Relaxed structures from a DFT study of SiH3Cl adsorbed on Si-terminated C54-TiSi2(111) precovered with 10.3 CH3 per nm²

They can include metastable forms and reference structures, such as a clean host or a free molecule. Learned potentials proposed many of the starting structures, and made any amorphous part.

A slab (C14ClH45Si49Ti24), relaxed in rev-vdW-DF2 with the first 30 atoms held:
133
Lattice="11.8869 0 0 -3.2621 11.4608 0 0 0 27.5" pbc="T T F"
Si 0.07 2.651 6
Si 6.014 2.651 6
Si 2.945 6.471 6
Si 8.889 6.471 6
Si -0.123 10.292 6
Si 5.82 10.292 6
Si 3.042 1.896 6.934
Si 8.986 1.896 6.934
Si -0.026 5.716 6.934
Si 5.917 5.716 6.934
Si 2.849 9.536 6.934
Si 8.792 9.536 6.934
Ti 5.072 0.384 7.256
Ti 11.016 0.384 7.256
Ti 2.004 4.204 7.256
Ti 7.947 4.204 7.256
Ti -1.065 8.024 7.256
Ti 4.879 8.024 7.256
Ti -0.968 3.448 8.19
Ti 4.975 3.448 8.19
Ti 1.907 7.269 8.19
Ti 7.85 7.269 8.19
Ti -1.162 11.089 8.19
Ti 4.782 11.089 8.19
Si 1.062 1.936 8.512
Si 7.005 1.936 8.512
Si 3.937 5.757 8.512
Si 9.88 5.757 8.512
Si 0.868 9.577 8.512
Si 6.812 9.577 8.512
Si 4.025 1.218 9.409
Si 3.77 8.813 9.44
Si 9.944 1.223 9.48
Si 0.949 5.026 9.45
Si 6.935 5.008 9.485
Si -2.168 8.854 9.453
Si 2.937 3.418 9.685
Si 5.791 7.235 9.698
Si -0.161 7.254 9.709
Si 2.697 11.069 9.673
Si 8.656 11.119 9.735
Si 8.935 3.443 9.806
Si 6.006 2.756 10.532
Si -0.235 10.315 10.475
Si 5.683 10.329 10.524
Si 2.805 6.479 10.636
Si -0.015 2.611 10.734
Si 8.753 6.558 10.806
Ti 7.86 1.106 11.015
Ti 2.123 1.134 11.125
Ti 4.889 4.966 11.136
Ti -1.05 5.05 11.054
Ti 1.729 8.79 11.104
Ti 7.681 8.847 11.078
Ti 1.912 4.259 11.789
Ti 4.7 7.981 11.838
Ti -1.156 8.148 11.837
Ti 5.035 0.409 11.867
Ti 10.747 0.372 11.899
Si 3.977 2.713 12.091
Ti 8.075 4.127 12.078
Si 3.721 10.317 12.233
Si -2.354 10.419 12.325
Si 6.718 6.431 12.449
Si 0.64 6.327 12.727
Si 10.729 3.152 12.805
Si 6.106 9.839 13.037
Si 0.032 10.259 12.952
H 1.737 1.632 13.121
Si 6.237 2.554 13.091
Si 9.657 5.974 13.119
Si 8.941 1.74 13.242
C 2.416 2.515 13.289
Si 3.381 5.791 13.268
H 1.758 3.371 13.597
H 2.29 8.135 13.682
H 4.048 8.361 13.739
C 3.228 7.612 13.917
H -1.538 8.476 13.864
H 5.412 0.102 13.998
H 11.255 0.371 13.985
C 3.031 10.874 13.969
C -2.98 11.177 14.025
C 9.634 7.653 14.092
H 8.636 8.099 14.112
H 2.934 2.278 14.232
H 8.179 4.148 14.332
C 6.444 6.572 14.375
H 1.068 0.332 14.481
C -0.29 3.176 14.544
H 2.727 9.991 14.543
H 3.826 11.396 14.504
C 8.914 4.95 14.579
H 5.533 7.141 14.585
H 0.33 2.284 14.684
H 0.338 4.06 14.704
C 0.519 6.548 14.689
H 8.637 10.373 14.724
H 6.297 5.556 14.763
H 4.305 4.064 14.874
H 7.243 7.054 14.944
C 0.009 10.364 14.903
C 5.977 2.449 15.022
C 3.692 4.96 14.977
H 3.278 7.5 15.013
H 0.405 7.603 14.973
C 6.151 9.725 14.974
H 9.717 4.452 15.128
H -0.339 6 15.102
H -1.965 7.358 15.113
C 8.966 1.561 15.164
H 4.915 2.252 15.233
H 1.405 6.159 15.204
H 8.406 5.634 15.262
H 6.904 8.989 15.285
H 0.841 9.776 15.318
H -0.925 9.959 15.317
H 0.124 11.4 15.259
H 10.858 3.15 15.352
H 2.726 4.643 15.406
H 5.181 9.393 15.378
H 6.411 10.679 15.442
H 8.293 0.786 15.547
H 9.98 1.276 15.471
H 6.542 1.641 15.492
H 6.259 3.389 15.523
H 8.712 2.501 15.673
H 4.178 5.625 15.706
Cl 2.298 2.035 17.166
H 11.415 1.174 17.317
H -2.092 10.824 17.418
Si 0.838 0.74 17.869
H 0.834 0.821 19.353

A slab (C14ClH45Si49Ti24), relaxed in rev-vdW-DF2 with the first 30 atoms held:
133
Lattice="11.8869 0 0 -3.2621 11.4608 0 0 0 27.5" pbc="T T F"
Si 0.07 2.651 6
Si 6.014 2.651 6
Si 2.945 6.471 6
Si 8.889 6.471 6
Si -0.123 10.292 6
Si 5.82 10.292 6
Si 3.042 1.896 6.934
Si 8.986 1.896 6.934
Si -0.026 5.716 6.934
Si 5.917 5.716 6.934
Si 2.849 9.536 6.934
Si 8.792 9.536 6.934
Ti 5.072 0.384 7.256
Ti 11.016 0.384 7.256
Ti 2.004 4.204 7.256
Ti 7.947 4.204 7.256
Ti -1.065 8.024 7.256
Ti 4.879 8.024 7.256
Ti -0.968 3.448 8.19
Ti 4.975 3.448 8.19
Ti 1.907 7.269 8.19
Ti 7.85 7.269 8.19
Ti -1.162 11.089 8.19
Ti 4.782 11.089 8.19
Si 1.062 1.936 8.512
Si 7.005 1.936 8.512
Si 3.937 5.757 8.512
Si 9.88 5.757 8.512
Si 0.868 9.577 8.512
Si 6.812 9.577 8.512
Si 4.026 1.217 9.409
Si 3.77 8.813 9.44
Si 9.944 1.223 9.48
Si 0.949 5.026 9.45
Si 6.935 5.008 9.485
Si -2.168 8.853 9.453
Si 2.937 3.418 9.685
Si 5.791 7.235 9.698
Si -0.161 7.253 9.709
Si 2.697 11.069 9.672
Si 8.656 11.118 9.735
Si 8.935 3.443 9.806
Si 6.006 2.755 10.533
Si -0.235 10.315 10.475
Si 5.683 10.328 10.525
Si 2.805 6.479 10.636
Si -0.015 2.61 10.734
Si 8.753 6.558 10.806
Ti 7.86 1.106 11.014
Ti 2.124 1.134 11.125
Ti -1.05 5.049 11.054
Ti 4.889 4.965 11.137
Ti 1.729 8.789 11.104
Ti 7.682 8.846 11.078
Ti 1.913 4.259 11.789
Ti 4.701 7.981 11.837
Ti -1.155 8.147 11.837
Ti 5.035 0.409 11.867
Ti 10.747 0.371 11.9
Si 3.978 2.712 12.092
Ti 8.075 4.126 12.078
Si 3.721 10.316 12.233
Si -2.354 10.418 12.325
Si 6.718 6.43 12.451
Si 0.64 6.326 12.728
Si 10.729 3.151 12.805
Si 6.108 9.837 13.039
Si 0.033 10.257 12.952
H 1.737 1.632 13.122
Si 6.237 2.553 13.092
Si 9.659 5.974 13.119
Si 8.941 1.738 13.242
C 2.416 2.515 13.29
Si 3.382 5.79 13.269
H 1.758 3.371 13.597
H 2.291 8.134 13.681
H 4.05 8.359 13.74
C 3.228 7.611 13.917
H -1.537 8.476 13.863
H 5.414 0.101 13.997
H 11.256 0.369 13.985
C 3.032 10.872 13.968
C -2.98 11.175 14.025
C 9.636 7.652 14.092
H 8.638 8.098 14.113
H 2.933 2.278 14.233
H 8.183 4.146 14.333
C 6.445 6.571 14.377
H 1.069 0.33 14.481
C -0.29 3.173 14.543
H 2.727 9.99 14.543
H 3.827 11.394 14.504
C 8.917 4.95 14.581
H 5.535 7.139 14.588
H 0.331 2.282 14.683
H 0.336 4.058 14.704
C 0.52 6.545 14.69
H 8.638 10.371 14.723
H 6.3 5.554 14.765
H 4.316 4.069 14.875
H 7.245 7.053 14.945
C 0.011 10.36 14.903
C 5.978 2.448 15.023
C 3.694 4.958 14.978
H 3.277 7.5 15.014
H 0.407 7.6 14.975
C 6.153 9.722 14.976
H 9.721 4.452 15.128
H -0.339 5.998 15.103
H -1.962 7.358 15.113
C 8.965 1.559 15.164
H 4.914 2.255 15.234
H 1.406 6.154 15.204
H 8.408 5.633 15.263
H 6.909 8.989 15.286
H 0.842 9.77 15.316
H -0.924 9.956 15.317
H 0.128 11.395 15.261
H 10.857 3.145 15.352
H 2.73 4.631 15.404
H 5.184 9.387 15.38
H 6.41 10.677 15.443
H 8.292 0.785 15.547
H 9.98 1.274 15.471
H 6.538 1.637 15.492
H 6.264 3.385 15.525
H 8.711 2.499 15.673
H 4.172 5.626 15.71
Cl 2.26 2.005 17.169
H 11.388 1.11 17.333
H -2.096 10.78 17.414
Si 0.82 0.689 17.875
H 0.824 0.762 19.359

A slab (C14ClH45Si49Ti24), relaxed in rev-vdW-DF2 with the first 30 atoms held:
133
Lattice="11.8869 0 0 -3.2621 11.4608 0 0 0 27.5" pbc="T T F"
Si 0.07 2.651 6
Si 6.014 2.651 6
Si 2.945 6.471 6
Si 8.889 6.471 6
Si -0.123 10.292 6
Si 5.82 10.292 6
Si 3.042 1.896 6.934
Si 8.986 1.896 6.934
Si -0.026 5.716 6.934
Si 5.917 5.716 6.934
Si 2.849 9.536 6.934
Si 8.792 9.536 6.934
Ti 5.072 0.384 7.256
Ti 11.016 0.384 7.256
Ti 2.004 4.204 7.256
Ti 7.947 4.204 7.256
Ti -1.065 8.024 7.256
Ti 4.879 8.024 7.256
Ti -0.968 3.448 8.19
Ti 4.975 3.448 8.19
Ti 1.907 7.269 8.19
Ti 7.85 7.269 8.19
Ti -1.162 11.089 8.19
Ti 4.782 11.089 8.19
Si 1.062 1.936 8.512
Si 7.005 1.936 8.512
Si 3.937 5.757 8.512
Si 9.88 5.757 8.512
Si 0.868 9.577 8.512
Si 6.812 9.577 8.512
Si 4.027 1.221 9.407
Si 3.768 8.823 9.436
Si -2.173 8.864 9.443
Si 9.936 1.237 9.482
Si 0.965 5.034 9.472
Si 6.928 5 9.467
Si 2.919 3.418 9.669
Si -0.167 7.25 9.7
Si 5.785 7.234 9.654
Si 2.701 11.066 9.674
Si 8.63 11.127 9.723
Si 8.957 3.463 9.835
Si 6.034 2.752 10.538
Si -0.226 10.329 10.468
Si 5.659 10.299 10.517
Si 2.841 6.498 10.701
Si -0.033 2.639 10.767
Si 8.792 6.559 10.793
Ti 7.672 8.838 11.044
Ti 2.099 1.149 11.082
Ti 7.858 1.074 11.056
Ti 4.853 4.913 11.051
Ti -1.035 5.082 11.131
Ti 1.712 8.796 11.094
Ti 1.977 4.275 11.831
Ti 4.787 8.016 11.789
Ti -1.191 8.171 11.828
Ti 5.044 0.376 11.866
Ti 10.694 0.395 11.904
Si 3.995 2.665 12.06
Ti 8.046 4.178 12.059
Si 6.741 6.419 12.18
Si -2.369 10.478 12.242
Si 3.68 10.236 12.311
Si 0.793 6.493 12.69
Si 10.694 3.148 12.855
Si 0.001 10.256 12.942
H 1.727 1.538 13.043
Si 6.3 2.449 13.047
Si 6.082 9.895 13.04
C 2.399 2.427 13.219
Si 8.863 1.821 13.298
Si 10.004 5.966 13.387
H 3.412 7.962 13.407
H 1.727 3.262 13.549
Si 3.279 5.448 13.614
H -1.979 8.707 13.588
H 5.027 7.254 13.92
H 8.394 7.902 13.906
H 11.193 0.339 13.961
C 7.009 5.655 13.963
C 3.924 7.183 14.029
C 9.478 7.747 13.972
C 2.975 10.742 14.049
C -3.028 11.166 13.965
H 7.576 4.683 14.067
H 2.113 11.451 14.07
H 2.928 2.17 14.15
H 6.001 5.382 14.307
H 1.001 0.318 14.454
H 0.384 2.207 14.62
C -0.253 3.093 14.555
C 0.807 7.05 14.577
H 2.633 9.831 14.562
H 8.607 10.326 14.628
H 3.766 11.217 14.637
H 0.364 3.986 14.727
H 7.459 6.329 14.701
H 1.65 7.731 14.747
H -0.09 7.615 14.858
C -0.095 10.442 14.884
C 5.97 2.507 14.959
H -2.108 7.779 15.03
C 6.127 9.57 14.957
H 4.894 2.675 15.101
H 3.723 7.487 15.068
H 3.226 0.036 15.199
C 8.902 1.507 15.202
C 9.891 5.319 15.219
H 6.676 8.634 15.154
H 9.494 4.302 15.28
H 0.906 6.206 15.276
H 5.106 9.436 15.342
H 0.742 9.905 15.347
H -1.026 10.014 15.281
H 10.92 3.021 15.379
C 3.37 4.748 15.404
H 8.203 0.732 15.535
H 9.907 1.17 15.491
H 6.225 1.563 15.455
H 6.51 3.32 15.466
H 6.609 10.374 15.529
H 3 3.726 15.557
H -1.029 5.35 15.738
H 8.675 2.421 15.77
H 4.393 4.812 15.808
H 9.204 5.975 15.767
H 2.751 5.422 16.022
H 5.173 0.019 17.321
Cl 2.626 8.671 17.519
H 4.303 11.04 17.604
Si 2.93 10.66 18.027
H 2.78 10.782 19.5

A slab (C14ClH45Si49Ti24), relaxed in rev-vdW-DF2 with the first 30 atoms held:
133
Lattice="11.8869 0 0 -3.2621 11.4608 0 0 0 27.5" pbc="T T F"
Si 0.07 2.651 6
Si 6.014 2.651 6
Si 2.945 6.471 6
Si 8.889 6.471 6
Si -0.123 10.292 6
Si 5.82 10.292 6
Si 3.042 1.896 6.934
Si 8.986 1.896 6.934
Si -0.026 5.716 6.934
Si 5.917 5.716 6.934
Si 2.849 9.536 6.934
Si 8.792 9.536 6.934
Ti 5.072 0.384 7.256
Ti 11.016 0.384 7.256
Ti 2.004 4.204 7.256
Ti 7.947 4.204 7.256
Ti -1.065 8.024 7.256
Ti 4.879 8.024 7.256
Ti -0.968 3.448 8.19
Ti 4.975 3.448 8.19
Ti 1.907 7.269 8.19
Ti 7.85 7.269 8.19
Ti -1.162 11.089 8.19
Ti 4.782 11.089 8.19
Si 1.062 1.936 8.512
Si 7.005 1.936 8.512
Si 3.937 5.757 8.512
Si 9.88 5.757 8.512
Si 0.868 9.577 8.512
Si 6.812 9.577 8.512
Si 4.025 1.218 9.409
Si 3.77 8.813 9.441
Si 9.944 1.223 9.48
Si 0.949 5.026 9.45
Si 6.934 5.008 9.485
Si -2.168 8.854 9.453
Si 2.937 3.418 9.685
Si 5.791 7.235 9.698
Si -0.161 7.254 9.709
Si 2.697 11.069 9.672
Si 8.656 11.119 9.735
Si 8.934 3.443 9.806
Si 6.006 2.755 10.532
Si -0.235 10.314 10.475
Si 5.683 10.328 10.524
Si 2.805 6.479 10.636
Si -0.015 2.61 10.734
Si 8.753 6.558 10.805
Ti 7.859 1.106 11.014
Ti 2.123 1.134 11.125
Ti -1.05 5.05 11.053
Ti 4.889 4.965 11.137
Ti 1.729 8.79 11.104
Ti 7.681 8.846 11.078
Ti 1.911 4.259 11.788
Ti 4.7 7.981 11.838
Ti -1.156 8.147 11.838
Ti 5.035 0.409 11.867
Ti 10.746 0.371 11.899
Si 3.977 2.713 12.091
Ti 8.075 4.126 12.078
Si 3.721 10.317 12.233
Si -2.355 10.418 12.324
Si 6.718 6.43 12.45
Si 0.639 6.326 12.727
Si 10.728 3.152 12.804
Si 6.107 9.837 13.038
Si 0.031 10.259 12.952
H 1.736 1.632 13.121
Si 6.236 2.555 13.091
Si 9.655 5.974 13.119
Si 8.94 1.739 13.241
C 2.414 2.515 13.289
Si 3.378 5.791 13.268
H 1.756 3.371 13.596
H 2.287 8.136 13.678
H 4.046 8.36 13.739
C 3.224 7.612 13.915
H -1.541 8.477 13.864
H 5.412 0.102 13.997
H 11.254 0.372 13.983
C 3.03 10.873 13.968
C -2.982 11.178 14.023
C 9.632 7.653 14.092
H 8.633 8.099 14.111
H 2.932 2.278 14.232
H 8.181 4.146 14.333
C 6.441 6.571 14.377
H 1.067 0.332 14.479
C -0.292 3.175 14.543
H 2.724 9.991 14.543
H 3.824 11.394 14.505
C 8.914 4.95 14.581
H 5.53 7.139 14.586
H 0.329 2.284 14.682
H 0.334 4.06 14.705
C 0.517 6.547 14.689
H 8.635 10.374 14.722
H 6.295 5.554 14.764
H 4.31 4.07 14.875
H 7.24 7.053 14.947
C 0.006 10.364 14.903
C 5.976 2.449 15.022
C 3.69 4.96 14.978
H 3.271 7.502 15.012
H 0.404 7.602 14.973
C 6.152 9.722 14.975
H 9.718 4.454 15.129
H -0.343 6.001 15.101
H -1.968 7.359 15.113
C 8.963 1.56 15.163
H 4.913 2.254 15.232
H 1.402 6.157 15.205
H 8.404 5.633 15.263
H 6.91 8.99 15.286
H 0.837 9.777 15.319
H -0.929 9.959 15.316
H 0.12 11.4 15.259
H 10.855 3.146 15.351
H 2.725 4.634 15.403
H 5.185 9.385 15.379
H 6.408 10.677 15.443
H 8.29 0.785 15.546
H 9.978 1.274 15.47
H 6.538 1.639 15.491
H 6.259 3.387 15.523
H 8.71 2.5 15.673
H 4.167 5.627 15.709
Cl 2.296 2.019 17.163
H 11.403 1.199 17.341
H -2.133 10.822 17.381
Si 0.827 0.734 17.864
H 0.848 0.786 19.349

A slab (C14ClH45Si49Ti24), relaxed in rev-vdW-DF2 with the first 30 atoms held:
133
Lattice="11.8869 0 0 -3.2621 11.4608 0 0 0 27.5" pbc="T T F"
Si 0.07 2.651 6
Si 6.014 2.651 6
Si 2.945 6.471 6
Si 8.889 6.471 6
Si -0.123 10.292 6
Si 5.82 10.292 6
Si 3.042 1.896 6.934
Si 8.986 1.896 6.934
Si -0.026 5.716 6.934
Si 5.917 5.716 6.934
Si 2.849 9.536 6.934
Si 8.792 9.536 6.934
Ti 5.072 0.384 7.256
Ti 11.016 0.384 7.256
Ti 2.004 4.204 7.256
Ti 7.947 4.204 7.256
Ti -1.065 8.024 7.256
Ti 4.879 8.024 7.256
Ti -0.968 3.448 8.19
Ti 4.975 3.448 8.19
Ti 1.907 7.269 8.19
Ti 7.85 7.269 8.19
Ti -1.162 11.089 8.19
Ti 4.782 11.089 8.19
Si 1.062 1.936 8.512
Si 7.005 1.936 8.512
Si 3.937 5.757 8.512
Si 9.88 5.757 8.512
Si 0.868 9.577 8.512
Si 6.812 9.577 8.512
Si 4.028 1.221 9.407
Si 3.768 8.822 9.435
Si -2.174 8.864 9.443
Si 9.936 1.237 9.481
Si 0.964 5.034 9.471
Si 6.928 5 9.467
Si 2.918 3.418 9.669
Si -0.168 7.25 9.7
Si 5.785 7.233 9.654
Si 2.701 11.066 9.674
Si 8.629 11.128 9.723
Si 8.957 3.463 9.835
Si 6.033 2.752 10.539
Si -0.225 10.329 10.467
Si 5.659 10.3 10.517
Si 2.841 6.499 10.702
Si -0.033 2.639 10.769
Si 8.791 6.56 10.794
Ti 7.672 8.838 11.045
Ti 2.098 1.149 11.083
Ti 7.858 1.075 11.054
Ti 4.852 4.914 11.051
Ti -1.036 5.081 11.132
Ti 1.713 8.797 11.091
Ti 1.977 4.275 11.83
Ti 4.787 8.015 11.789
Ti -1.192 8.172 11.828
Ti 5.045 0.378 11.865
Ti 10.692 0.395 11.905
Si 3.995 2.665 12.06
Ti 8.048 4.179 12.06
Si 6.74 6.418 12.183
Si -2.372 10.479 12.242
Si 3.681 10.237 12.302
Si 0.799 6.496 12.675
Si 10.688 3.144 12.856
Si -0.003 10.261 12.94
H 1.729 1.538 13.045
Si 6.302 2.447 13.046
Si 6.08 9.896 13.041
C 2.399 2.429 13.22
Si 8.858 1.815 13.304
Si 10 5.967 13.386
H 3.415 7.968 13.408
H 1.725 3.264 13.549
Si 3.277 5.452 13.612
H -1.988 8.708 13.584
H 5.026 7.255 13.928
H 8.388 7.902 13.91
H 11.188 0.335 13.963
C 7.008 5.653 13.966
C 3.923 7.187 14.03
C 9.473 7.748 13.972
C 2.97 10.748 14.032
C -3.031 11.165 13.966
H 2.106 11.457 14.049
H 7.576 4.681 14.069
H 2.929 2.175 14.152
H 6.001 5.379 14.311
H 0.997 0.319 14.455
H 2.624 9.841 14.548
H 0.382 2.205 14.618
C -0.258 3.089 14.555
C 0.805 7.063 14.56
H 8.607 10.324 14.628
H 3.752 11.226 14.627
H 0.357 3.983 14.73
H 7.458 6.326 14.705
H 1.652 7.739 14.733
H -0.093 7.631 14.829
C -0.097 10.462 14.881
C 5.964 2.516 14.955
H -2.109 7.783 15.03
C 6.12 9.573 14.958
H 4.901 2.753 15.085
H 3.716 7.489 15.068
H 3.19 0.061 15.186
C 8.89 1.505 15.209
C 9.898 5.324 15.222
H 6.646 8.625 15.157
H 9.5 4.307 15.288
H 0.894 6.215 15.256
H 5.096 9.467 15.345
H -1.014 10.008 15.284
H 0.761 9.963 15.348
H 10.915 3.01 15.379
C 3.356 4.758 15.406
H 9.888 1.147 15.498
H 6.151 1.556 15.451
H 6.548 3.291 15.473
H 6.621 10.367 15.528
H 8.171 0.752 15.551
H 2.988 3.736 15.562
H -1.019 5.353 15.736
H 8.687 2.429 15.77
H 4.374 4.83 15.82
H 9.213 5.982 15.773
H 2.728 5.433 16.013
H -0.209 8.365 17.47
Cl 2.67 8.797 17.491
H 1.132 6.365 17.915
Si 0.975 7.818 18.182
H 0.875 8.073 19.643

A slab (C14H42Si48Ti24), relaxed in rev-vdW-DF2 with the first 30 atoms held:
128
Lattice="11.8869 0 0 -3.2621 11.4608 0 0 0 27.5" pbc="T T F"
Si 0.07 2.651 6
Si 6.014 2.651 6
Si 2.945 6.471 6
Si 8.889 6.471 6
Si -0.123 10.292 6
Si 5.82 10.292 6
Si 3.042 1.896 6.934
Si 8.986 1.896 6.934
Si -0.026 5.716 6.934
Si 5.917 5.716 6.934
Si 2.849 9.536 6.934
Si 8.792 9.536 6.934
Ti 5.072 0.384 7.256
Ti 11.016 0.384 7.256
Ti 2.004 4.204 7.256
Ti 7.947 4.204 7.256
Ti -1.065 8.024 7.256
Ti 4.879 8.024 7.256
Ti -0.968 3.448 8.19
Ti 4.975 3.448 8.19
Ti 1.907 7.269 8.19
Ti 7.85 7.269 8.19
Ti -1.162 11.089 8.19
Ti 4.782 11.089 8.19
Si 1.062 1.936 8.512
Si 7.005 1.936 8.512
Si 3.937 5.757 8.512
Si 9.88 5.757 8.512
Si 0.868 9.577 8.512
Si 6.812 9.577 8.512
Si 4.027 1.221 9.407
Si 3.767 8.823 9.436
Si -2.174 8.864 9.443
Si 9.936 1.237 9.481
Si 0.964 5.035 9.473
Si 6.927 5 9.468
Si 2.918 3.419 9.669
Si 5.785 7.234 9.653
Si -0.168 7.251 9.7
Si 2.701 11.066 9.674
Si 8.629 11.128 9.723
Si 8.957 3.463 9.834
Si 6.033 2.752 10.538
Si -0.226 10.329 10.467
Si 5.659 10.299 10.516
Si 2.842 6.5 10.7
Si -0.033 2.639 10.769
Si 8.791 6.56 10.793
Ti 7.671 8.838 11.044
Ti 2.098 1.149 11.082
Ti 7.857 1.074 11.054
Ti 4.852 4.914 11.052
Ti -1.036 5.082 11.133
Ti 1.711 8.796 11.094
Ti 1.977 4.277 11.832
Ti 4.787 8.017 11.787
Ti -1.192 8.172 11.828
Ti 5.044 0.378 11.864
Ti 10.692 0.395 11.904
Si 3.993 2.665 12.06
Ti 8.048 4.18 12.058
Si 6.738 6.418 12.181
Si -2.372 10.479 12.241
Si 3.679 10.236 12.305
Si 0.792 6.497 12.694
Si 10.686 3.143 12.854
Si -0.004 10.261 12.942
H 1.728 1.538 13.045
Si 6.303 2.447 13.042
Si 6.079 9.898 13.039
C 2.397 2.429 13.22
Si 8.856 1.815 13.302
Si 10 5.967 13.387
H 3.414 7.965 13.409
H 1.721 3.262 13.548
Si 3.26 5.453 13.623
H -1.988 8.707 13.586
H 5.022 7.245 13.929
H 8.383 7.902 13.897
H 11.187 0.336 13.961
C 7.004 5.651 13.964
C 3.919 7.185 14.035
C 9.467 7.747 13.969
C 2.972 10.748 14.037
C -3.032 11.166 13.964
H 7.575 4.681 14.066
H 2.106 11.453 14.053
H 2.927 2.176 14.152
H 5.997 5.374 14.307
H 0.995 0.319 14.454
H 0.379 2.203 14.616
C -0.262 3.086 14.554
C 0.795 7.067 14.582
H 2.629 9.84 14.554
H 8.605 10.325 14.626
H 3.755 11.229 14.629
H 0.351 3.981 14.731
H 7.452 6.325 14.704
H -0.101 7.64 14.847
H 1.643 7.742 14.755
C 5.963 2.53 14.95
C -0.1 10.46 14.883
H -2.125 7.781 15.029
C 6.122 9.575 14.956
H 4.914 2.823 15.073
H 3.716 7.491 15.073
H 3.196 0.058 15.189
C 8.885 1.509 15.208
C 9.891 5.32 15.218
H 6.649 8.627 15.155
H 9.493 4.303 15.279
H 0.877 6.225 15.286
H 5.098 9.468 15.344
H -1.02 10.013 15.285
H 6.096 1.559 15.443
H 10.911 3.005 15.377
C 3.331 4.762 15.418
H 0.752 9.95 15.352
H 9.876 1.132 15.497
H 6.584 3.27 15.473
H 6.622 10.369 15.526
H 8.15 0.773 15.554
H 2.971 3.736 15.572
H -1.03 5.348 15.738
H 8.702 2.438 15.766
H 4.346 4.841 15.837
H 9.204 5.975 15.769
H 2.694 5.431 16.022
